Simulation summary

Compound	System	Method	Remark	Result
Si$_{3}$N$_{4}$ (amorphous, surface NH$_{2}$: 4.3 nm⁻², surface NH: 4.3 nm⁻²)	etch step (*N)2(*NH)Si(NH2) + HF(g) + NH3(g) → (*N)(*NH)SiF(NH2) + *NH + NH3(g) (HF breaking the Si-N back bond (to *N), with NH3 as the proton's relay), Si site with initial Si-N bond lengths of 1.71, 1.71, 1.81 and 1.85 Å, cleavage of the 1.81 Å bond, 1.16 nm² surface cell	HSE06-D3(BJ)//r2SCAN+rVV10	not checked against measurements; a better way to the gas may need less; its edge-sharing tetrahedra may be unusually reactive; one patch of a glass that a learned potential made; one site of one small amorphous model; the surface is metastable, as it has a lower form	E$_{des}$ of the gaseous product 0.57 eV
Ge(111) with a full layer of H, one on each top Ge atom	etch step (*Ge)GeCl3 + Cl(g) → *Ge• + GeCl4(g) (Cl• breaking the last Ge-Ge back bond; once the site has reacted with 2 HCl), surface unit cell of 1.25 nm²	RPBE//r2SCAN+rVV10	not checked against measurements; its electronic state is in doubt	E$_{des}$(product) -0.28 eV
Ta(110) with 0.8 Cl per nm² on its terrace	etch step *TaCl + *Cl → TaCl2(g) (the Ta is an adatom, and takes Cl from the terrace), 1.23 nm² cell	RPBE//r2SCAN+rVV10	not checked against measurements; the open-shell product is less sure; the product is barely a minimum	E$_{des}$(product) 4.09 eV
fluorinated bixbyite Y2O3(111), with 9.3 F per nm²	etch step *YF3 + *O + HF(g) + HF(g) → *YF3-F + *O-H + HF(g) (HF splitting its H-F bond over YF3 and O, with a second HF as the proton's relay), 1.94 nm² cell	HSE06-D3(BJ)//r2SCAN+rVV10	not checked against measurements; a better way to the gas may need less; the surface has many forms, and lower ones may exist	E$_{des}$ of the gaseous product 1.07 eV